Simulation summary

According to DFT (LDA), A15 Mo₃Ge [#223] has a N(E) within ~0.2 eV of EF of 0.514 states/eV per atom. At the DFT-r2SCAN level, Zr2NbN3 [I4/mmm] (+1.5% uniaxial strain along [001]) shows a N(E) within ~0.2 eV of EF of 0.388 states/eV per atom. According to LAK, orthorhombic Mn₂PAs [#26] (+1.5% biaxial strain in the (001) plane) has a N(E) within ~0.2 eV of EF of 0.623 states/eV per atom, a spin polarization near EF of -25.57 % and a maximum atom-resolved spin moment of 2.806 μB. At the DFT-PBEsol level, orthorhombic Ir₇Pt [#65] (+2.4% biaxial strain in the (010) plane) shows a N(E) within ~0.2 eV of EF of 1.079 states/eV per atom, a strain-induced change in total energy of 30.02 meV per atom and a mean biaxial stress (tension positive) of 13.50 GPa. At the AM05 level, CaF2-type NiSi₂ (+3% biaxial strain in the (001) plane) shows a N(E) within ~0.2 eV of EF of 0.294 states/eV per atom, an average Fermi velocity of 6.541 10⁵ m/s, a strain-induced change in total energy of 10.54 meV per atom and a mean biaxial stress (tension positive) of 4.223 GPa. At the WC level, MgCoPCl [I-4m2] (remark: not the ground state; doubtful) shows a N(E) within ~0.2 eV of EF of 0.521 states/eV per atom and a spin polarization near EF of -22.25 %. At the DFT-PBEsol level, hexagonal SbAgSn₂Bi₂ [#187] (remark: doubtful: the k-mesh, or the interpolation on it, may be too coarse) shows a N(E) within ~0.2 eV of EF of 0.449 states/eV per atom. At the DFT-r2SCAN level, Ta2TiC3 [P-3m1] shows a N(E) within ~0.2 eV of EF of 0.309 states/eV per atom. According to DFT (LDA), rutile TaO₂ [#136] (-0.5% biaxial strain in the (001) plane) has a N(E) within ~0.2 eV of EF of 0.393 states/eV per atom. At the rev-vdW-DF2 level, tetragonal MoH [#131] (on the lattice of TiH) shows a N(E) within ~0.2 eV of EF of 0.683 states/eV per atom and an average Fermi velocity of 4.387 10⁵ m/s. According to PBE+D3, orthorhombic Ag₂CuSn [#25] (+3% biaxial strain in the (010) plane, other dimensions held) has a N(E) within ~0.2 eV of EF of 0.280 states/eV per atom and a mean biaxial stress (tension positive) of 4.807 GPa. At the DFT-PBEsol level, La2MnFeO6 [Fm-3m] shows a N(E) within ~0.2 eV of EF of 0.249 states/eV per atom, a spin polarization near EF of -98.03 % and a maximum atom-resolved spin moment of 3.366 μB. At the DFT (LDA) level, tetragonal SnOS [#129] shows a N(E) within ~0.2 eV of EF of 0.469 states/eV per atom. According to AM05, tetragonal ThNi₂Ge₂ [#139] has a N(E) within ~0.2 eV of EF of 0.554 states/eV per atom. At the PBE+D3(BJ) level, trigonal Zr₂SeTe₃ [#156] shows a N(E) within ~0.2 eV of EF of 0.305 states/eV per atom. According to DFT-r2SCAN, a sheet of TaSe2 has a N(E) within ~0.2 eV of EF of 0.576 states/eV per atom. According to DFT (LDA), hcp Mg [P63/mmc] (-3.6% biaxial strain in the (11-20) plane) has a N(E) within ~0.2 eV of EF of 0.398 states/eV per atom. At the DFT-r2SCAN level, trigonal EuCdZnP₂ [#156] (remark: doubtful) shows a N(E) within ~0.2 eV of EF of 0.194 states/eV per atom and a spin polarization near EF of 95.53 %. At the DFT-PBEsol level, Pb2FeNbO6 [P4/mmm] shows a N(E) within ~0.2 eV of EF of 0.325 states/eV per atom, a spin polarization near EF of -48.30 % and a maximum atom-resolved spin moment of 2.939 μB. In experiments on PbFe0.5Nb0.5O3 (alloy, rhombohedral perovskite, R3), the ordered moment is 0.8 μB (polycrystal, for Fe, 77 K, neutron diffraction). According to PBE+D3(BJ), trigonal Zn₂SbBr [#156] (+3% uniaxial strain along [1-100], other dimensions held) has a N(E) within ~0.2 eV of EF of 0.130 states/eV per atom, a strain-induced change in total energy of 1.973 meV per atom and a uniaxial normal stress (compression negative) of 0.871 GPa. According to DFT-r2SCAN, B2 TiRu has a N(E) within ~0.2 eV of EF of 0.226 states/eV per atom and an average Fermi velocity of 7.437 10⁵ m/s. According to r2SCAN+rVV10, trigonal WZrS₃Se [#156] (+2.4% biaxial strain in the (0001) plane, other dimensions held) (remark: doubtful) has a N(E) within ~0.2 eV of EF of 0.220 states/eV per atom. At the DFT-PBEsol level, hexagonal WN [#194] shows a N(E) within ~0.2 eV of EF of 0.315 states/eV per atom. At the DFT-PBE level, orthorhombic RuB₄ [#58] shows a N(E) within ~0.2 eV of EF of 0.242 states/eV per atom. At the RPBE level, hexagonal Ti₃Co₃GeSi₂ [#189] shows a N(E) within ~0.2 eV of EF of 0.725 states/eV per atom. At the PBE+D3(BJ) level, trigonal Ga₂S₂Se [#164] shows a N(E) within ~0.2 eV of EF of 0.418 states/eV per atom. At the DFT-PBE level, a sheet of ScSbSe2Te2 shows a N(E) within ~0.2 eV of EF of 0.365 states/eV per atom. At the DFT-PBE level, TiWCo3Ni3 [Pmm2] (on the lattice of TiWRu3Ni3) shows a N(E) within ~0.2 eV of EF of 0.622 states/eV per atom, a spin polarization near EF of -58.76 % and a maximum atom-resolved spin moment of 0.693 μB. According to DFT (LDA), trigonal TiMoCN [#156] (-1% uniaxial strain along [1-100]) has a N(E) within ~0.2 eV of EF of 0.373 states/eV per atom. According to DFT-r2SCAN, hexagonal BaPt₅ [#191] (-0.75% biaxial strain in the (0001) plane) has a N(E) within ~0.2 eV of EF of 0.567 states/eV per atom, a strain-induced change in total energy of 1.720 meV per atom and a mean biaxial stress (tension positive) of -1.725 GPa. According to r2SCAN+rVV10, hexagonal SnSbF [#187] (at 4 GPa) has a N(E) within ~0.2 eV of EF of 0.408 states/eV per atom and an average Fermi velocity of 7.892 10⁵ m/s. According to WC, trigonal HfTeSe [#156] has a N(E) within ~0.2 eV of EF of 0.215 states/eV per atom and an average Fermi velocity of 3.973 10⁵ m/s.